First-principles data

Task: estimate the TM result for yttrium orthovanadate (YVO4) (space group Cmcm, #63).
Answer: total energy with respect to the I41/amd structure 114.3 meV atom⁻¹